Calculated properties

isolated neutral Ne–Nb diatomic system, lowest state identified, atoms colliding head-on, vs. initial relative kinetic energy by scalar-relativistic CCSD(T) (remark: not checked against measurements) -> internuclear separation at closest approach for E = 1 eV 1.960 Å, internuclear separation at closest approach for E = 3 eV 1.729 Å, internuclear separation at closest approach for E = 10 eV 1.459 Å, internuclear separation at closest approach for E = 30 eV 1.198 Å, internuclear separation at closest approach for E = 100 eV 0.903 Å, internuclear separation at closest approach for E = 300 eV 0.679 Å
isolated neutral Kr–In diatomic system, lowest state identified, atoms colliding head-on, vs. initial relative kinetic energy by scalar-relativistic Hartree-Fock (remark: not checked against measurements) -> internuclear separation at closest approach for E = 1 eV 2.649 Å, internuclear separation at closest approach for E = 3 eV 2.251 Å, internuclear separation at closest approach for E = 10 eV 1.856 Å, internuclear separation at closest approach for E = 30 eV 1.525 Å, internuclear separation at closest approach for E = 100 eV 1.187 Å, internuclear separation at closest approach for E = 300 eV 0.926 Å
isolated neutral Ne–La diatomic system, lowest state identified, atoms colliding head-on, vs. initial relative kinetic energy by scalar-relativistic PBE0 (remark: not checked against measurements) -> internuclear separation at closest approach for E = 1 eV 2.182 Å, internuclear separation at closest approach for E = 3 eV 1.899 Å, internuclear separation at closest approach for E = 10 eV 1.576 Å, internuclear separation at closest approach for E = 30 eV 1.272 Å, internuclear separation at closest approach for E = 100 eV 0.970 Å, internuclear separation at closest approach for E = 300 eV 0.744 Å
isolated neutral Y–Au diatomic system, lowest state identified, atoms colliding head-on, vs. initial relative kinetic energy by scalar-relativistic ωB97M-V (remark: not checked against measurements) -> internuclear separation at closest approach for E = 1 eV 1.989 Å, internuclear separation at closest approach for E = 3 eV 1.895 Å, internuclear separation at closest approach for E = 10 eV 1.704 Å, internuclear separation at closest approach for E = 30 eV 1.471 Å, internuclear separation at closest approach for E = 100 eV 1.200 Å, internuclear separation at closest approach for E = 300 eV 0.963 Å
an isolated pair of neutral C and Se atoms, lowest electronic state found, head-on collision, by centre-of-mass energy by scalar-relativistic PBE0 (remark: not checked against measurements) -> internuclear separation at closest approach for E = 1000 eV 0.3758 Å, internuclear separation at closest approach for E = 3000 eV 0.2298 Å
isolated neutral Ti–Zn diatomic system, lowest state identified, atoms colliding head-on, vs. initial relative kinetic energy by scalar-relativistic LDA (remark: not checked against measurements) -> internuclear separation at closest approach for E = 1000 eV 0.520 Å, internuclear separation at closest approach for E = 3000 eV 0.3586 Å
isolated neutral Na–Zn diatomic system, lowest state identified, atoms colliding head-on, vs. initial relative kinetic energy by scalar-relativistic LDA (remark: not checked against measurements) -> internuclear separation at closest approach for E = 1 eV 2.073 Å, internuclear separation at closest approach for E = 3 eV 1.774 Å, internuclear separation at closest approach for E = 10 eV 1.408 Å, internuclear separation at closest approach for E = 30 eV 1.122 Å, internuclear separation at closest approach for E = 100 eV 0.868 Å, internuclear separation at closest approach for E = 300 eV 0.644 Å
isolated neutral As–W diatomic system, lowest state identified, atoms colliding head-on, vs. initial relative kinetic energy by scalar-relativistic Hartree-Fock (remark: not checked against measurements; lacks spin-orbit coupling, which matters here) -> internuclear separation at closest approach for E = 1 eV 2.027 Å, internuclear separation at closest approach for E = 3 eV 1.895 Å, internuclear separation at closest approach for E = 10 eV 1.676 Å, internuclear separation at closest approach for E = 30 eV 1.438 Å, internuclear separation at closest approach for E = 100 eV 1.152 Å, internuclear separation at closest approach for E = 300 eV 0.902 Å
isolated neutral O–Rb diatomic system, lowest state identified, atoms colliding head-on, vs. initial relative kinetic energy by scalar-relativistic ωB97M-V (remark: not checked against measurements) -> internuclear separation at closest approach for E = 1000 eV 0.4241 Å, internuclear separation at closest approach for E = 3000 eV 0.2747 Å
an isolated pair of neutral Co and As atoms, lowest electronic state found, head-on collision, by centre-of-mass energy by scalar-relativistic LDA (remark: not checked against measurements) -> internuclear separation at closest approach for E = 1 eV 1.566 Å, internuclear separation at closest approach for E = 3 eV 1.511 Å, internuclear separation at closest approach for E = 10 eV 1.386 Å, internuclear separation at closest approach for E = 30 eV 1.213 Å, internuclear separation at closest approach for E = 100 eV 0.988 Å, internuclear separation at closest approach for E = 300 eV 0.779 Å
isolated neutral C–Mo diatomic system, lowest state identified, atoms colliding head-on, vs. initial relative kinetic energy by scalar-relativistic Hartree-Fock (remark: not checked against measurements) -> internuclear separation at closest approach for E = 1 eV 1.472 Å, internuclear separation at closest approach for E = 3 eV 1.363 Å, internuclear separation at closest approach for E = 10 eV 1.203 Å, internuclear separation at closest approach for E = 30 eV 1.027 Å, internuclear separation at closest approach for E = 100 eV 0.813 Å, internuclear separation at closest approach for E = 300 eV 0.609 Å
isolated neutral P–Y diatomic system, lowest state identified, atoms colliding head-on, vs. initial relative kinetic energy by scalar-relativistic Hartree-Fock (remark: not checked against measurements) -> internuclear separation at closest approach for E = 1000 eV 0.525 Å, internuclear separation at closest approach for E = 3000 eV 0.3492 Å
an isolated pair of neutral Ti and Rb atoms, lowest electronic state found, head-on collision, by centre-of-mass energy by scalar-relativistic CCSD(T) (remark: not checked against measurements) -> internuclear separation at closest approach for E = 10 eV 1.689 Å, internuclear separation at closest approach for E = 30 eV 1.389 Å, internuclear separation at closest approach for E = 100 eV 1.071 Å, internuclear separation at closest approach for E = 300 eV 0.814 Å, internuclear separation at closest approach for E = 1000 eV 0.560 Å
isolated neutral C–Ne diatomic system, lowest state identified, atoms colliding head-on, vs. initial relative kinetic energy by scalar-relativistic r2SCAN (remark: not checked against measurements) -> internuclear separation at closest approach for E = 1 eV 1.608 Å, internuclear separation at closest approach for E = 3 eV 1.322 Å, internuclear separation at closest approach for E = 10 eV 1.026 Å, internuclear separation at closest approach for E = 30 eV 0.804 Å, internuclear separation at closest approach for E = 100 eV 0.594 Å, internuclear separation at closest approach for E = 300 eV 0.4196 Å
isolated neutral O–Cs diatomic system, lowest state identified, atoms colliding head-on, vs. initial relative kinetic energy by scalar-relativistic PBE0 (remark: not checked against measurements) -> internuclear separation at closest approach for E = 1 eV 1.572 Å, internuclear separation at closest approach for E = 3 eV 1.492 Å, internuclear separation at closest approach for E = 10 eV 1.339 Å, internuclear separation at closest approach for E = 30 eV 1.158 Å, internuclear separation at closest approach for E = 100 eV 0.932 Å, internuclear separation at closest approach for E = 300 eV 0.702 Å
an isolated pair of neutral Co and Nb atoms, lowest electronic state found, head-on collision, by centre-of-mass energy by scalar-relativistic Hartree-Fock (remark: not checked against measurements) -> internuclear separation at closest approach for E = 3 eV 1.970 Å, internuclear separation at closest approach for E = 10 eV 1.599 Å, internuclear separation at closest approach for E = 30 eV 1.270 Å, internuclear separation at closest approach for E = 100 eV 1.009 Å, internuclear separation at closest approach for E = 300 eV 0.798 Å, internuclear separation at closest approach for E = 1000 eV 0.599 Å
isolated neutral Cu–Cs diatomic system, lowest state identified, atoms colliding head-on, vs. initial relative kinetic energy by scalar-relativistic LDA (remark: not checked against measurements) -> internuclear separation at closest approach for E = 1000 eV 0.640 Å, internuclear separation at closest approach for E = 3000 eV 0.4581 Å
isolated neutral Br–Au diatomic system, lowest state identified, atoms colliding head-on, vs. initial relative kinetic energy by scalar-relativistic ωB97M-V (remark: not checked against measurements) -> internuclear separation at closest approach for E = 1 eV 1.861 Å, internuclear separation at closest approach for E = 3 eV 1.785 Å, internuclear separation at closest approach for E = 10 eV 1.630 Å, internuclear separation at closest approach for E = 30 eV 1.428 Å, internuclear separation at closest approach for E = 100 eV 1.173 Å, internuclear separation at closest approach for E = 300 eV 0.942 Å
isolated neutral Zr–Au diatomic system, lowest state identified, atoms colliding head-on, vs. initial relative kinetic energy by scalar-relativistic CCSD(T) (remark: not checked against measurements) -> internuclear separation at closest approach for E = 1 eV 1.969 Å, internuclear separation at closest approach for E = 3 eV 1.880 Å, internuclear separation at closest approach for E = 10 eV 1.698 Å, internuclear separation at closest approach for E = 30 eV 1.469 Å, internuclear separation at closest approach for E = 100 eV 1.201 Å, internuclear separation at closest approach for E = 300 eV 0.965 Å
an isolated pair of neutral In and La atoms, lowest electronic state found, head-on collision, by centre-of-mass energy by scalar-relativistic r2SCAN (remark: not checked against measurements) -> internuclear separation at closest approach for E = 300 eV 0.997 Å, internuclear separation at closest approach for E = 1000 eV 0.735 Å, internuclear separation at closest approach for E = 3000 eV 0.531 Å
isolated neutral Fe–Hg diatomic system, lowest state identified, atoms colliding head-on, vs. initial relative kinetic energy by scalar-relativistic CCSD(T) (remark: not checked against measurements) -> internuclear separation at closest approach for E = 300 eV 0.881 Å
isolated neutral F–Ne diatomic system, lowest state identified, atoms colliding head-on, vs. initial relative kinetic energy by scalar-relativistic r2SCAN (remark: not checked against measurements) -> internuclear separation at closest approach for E = 1 eV 1.638 Å, internuclear separation at closest approach for E = 3 eV 1.429 Å, internuclear separation at closest approach for E = 10 eV 1.187 Å, internuclear separation at closest approach for E = 30 eV 0.900 Å, internuclear separation at closest approach for E = 100 eV 0.645 Å, internuclear separation at closest approach for E = 300 eV 0.4656 Å
an isolated pair of neutral N and Pd atoms, lowest electronic state found, head-on collision, by centre-of-mass energy by scalar-relativistic MP2 (remark: not checked against measurements) -> internuclear separation at closest approach for E = 1000 eV 0.431 Å, internuclear separation at closest approach for E = 3000 eV 0.2793 Å
isolated neutral Ge–Pt diatomic system, lowest state identified, atoms colliding head-on, vs. initial relative kinetic energy by scalar-relativistic PBE0 (remark: not checked against measurements) -> internuclear separation at closest approach for E = 1000 eV 0.674 Å, internuclear separation at closest approach for E = 3000 eV 0.4986 Å